[r²SCAN] Hf-Ni-Sn compound HfNi6Sn in P4/mmm: average Bader volume of Hf = 11.9 Å3, average Bader volume of Ni = 12.3 Å3, average Bader volume of Sn = 14.8 Å3
[r²SCAN+rVV10] C28H18Br4CuF2N2O2 in C2: average Bader volume of F = 16.8 Å3
[r²SCAN] yttrium nickel gold boride YNi3AuB in P6/mmm: average Bader volume of Y = 14.5 Å3, average Bader volume of Ni = 12.8 Å3, average Bader volume of Au = 20.2 Å3, average Bader volume of B = 7.8 Å3
[r²SCAN+rVV10] Cd(NO3)(OH)·H2O in Pbca: average Bader volume of Cd = 14.7 Å3, average Bader volume of N = 5.7 Å3, average Bader volume of H = 1.8 Å3, average Bader volume of O = 14.9 Å3
[r²SCAN] strontium magnesium silver arsenide Sr2MgAg3As4 in P-4m2: average Bader volume of Sr = 19.9 Å3, average Bader volume of Mg = 6.9 Å3, average Bader volume of Ag = 21.5 Å3, average Bader volume of As = 28.6 Å3
[r²SCAN] Hf-Rh-Au compound Hf2RhAu in C2/m: average Bader volume of Hf = 13.9 Å3, average Bader volume of Rh = 22.3 Å3, average Bader volume of Au = 25.0 Å3
[r²SCAN] celestine (strontium sulfate) in Pnma: average Bader volume of Sr = 16.6 Å3, average Bader volume of S = 3.3 Å3, average Bader volume of O = 14.3 Å3
[r²SCAN] Ta-W-Mo compound TaWMo6 in P4/mmm: average Bader volume of Ta = 14.9 Å3, average Bader volume of W = 17.1 Å3, average Bader volume of Mo = 15.9 Å3
[r²SCAN+rVV10] C26H36N2O6P2 in P-1: average Bader volume of C = 9.3 Å3, average Bader volume of H = 6.6 Å3, average Bader volume of P = 3.1 Å3, average Bader volume of O = 16.6 Å3, average Bader volume of N = 12.1 Å3
[r²SCAN] hafnium tantalum carbide Hf5TaC4 in C2/m: average Bader volume of Hf = 15.8 Å3, average Bader volume of Ta = 11.4 Å3, average Bader volume of C = 13.5 Å3
[r²SCAN] As2HfNbSi2 in P4mm: average Bader volume of Hf = 13.1 Å3, average Bader volume of Nb = 13.8 Å3, average Bader volume of Si = 16.6 Å3, average Bader volume of As = 20.6 Å3
[r²SCAN+rVV10] C14H20N2NaO2P in Cc: average Bader volume of Na = 9.7 Å3, average Bader volume of C = 9.4 Å3, average Bader volume of P = 24.0 Å3, average Bader volume of O = 14.9 Å3, average Bader volume of N = 18.5 Å3, average Bader volume of H = 7.0 Å3
[r²SCAN] calcium technetium oxide Ca2Tc3O8 in C2/m: average Bader volume of Ca = 12.2 Å3, average Bader volume of Tc = 10.7 Å3, average Bader volume of O = 13.5 Å3
[r²SCAN] Mo-Mn-Ga compound MoMn4Ga in F-43m: average Bader volume of Mo = 16.3 Å3, average Bader volume of Mn = 11.7 Å3, average Bader volume of Ga = 14.1 Å3
[r²SCAN+rVV10] indium titanium telluride InTiTe2 in R3m: average Bader volume of In = 27.7 Å3, average Bader volume of Ti = 11.8 Å3, average Bader volume of Te = 35.3 Å3
[r²SCAN+rVV10] C12H6F2N2O2 in P-1: average Bader volume of C = 9.3 Å3, average Bader volume of H = 5.7 Å3, average Bader volume of O = 14.1 Å3, average Bader volume of N = 17.6 Å3, average Bader volume of F = 15.3 Å3
[r²SCAN] CaPt3Ga6 in P21/m: average Bader volume of Ca = 14.0 Å3, average Bader volume of Pt = 24.4 Å3, average Bader volume of Ga = 15.2 Å3
[r²SCAN] ScMg5 in Cmmm: average Bader volume of Sc = 18.6 Å3, average Bader volume of Mg = 23.7 Å3
[r²SCAN+rVV10] C4H14Cl2NO8Sm in P2_1: average Bader volume of N = 12.2 Å3, average Bader volume of H = 3.1 Å3, average Bader volume of Sm = 14.8 Å3, average Bader volume of C = 6.3 Å3, average Bader volume of O = 16.4 Å3, average Bader volume of Cl = 35.7 Å3
[r²SCAN] scandium vanadium gallium nitride Sc2V4Ga3N3 in C2/c: average Bader volume of Sc = 10.4 Å3, average Bader volume of V = 9.9 Å3, average Bader volume of Ga = 19.8 Å3, average Bader volume of N = 10.9 Å3
[r²SCAN] Ni-Ru-Ir compound NiRu2Ir3 in C2/m: average Bader volume of Ni = 10.1 Å3, average Bader volume of Ru = 13.2 Å3, average Bader volume of Ir = 14.7 Å3
[r²SCAN] Ta2Se2S in P21/m: average Bader volume of Ta = 14.0 Å3, average Bader volume of Se = 24.2 Å3, average Bader volume of S = 21.1 Å3
[r²SCAN+rVV10] Cs2Rb3AuP2 in P63/mmc: average Bader volume of Cs = 41.8 Å3, average Bader volume of Rb = 30.1 Å3, average Bader volume of Au = 34.8 Å3, average Bader volume of P = 42.4 Å3
[r²SCAN+rVV10] BaH2Cl4 in Fddd: average Bader volume of Ba = 26.1 Å3, average Bader volume of H = 2.7 Å3, average Bader volume of Cl = 33.8 Å3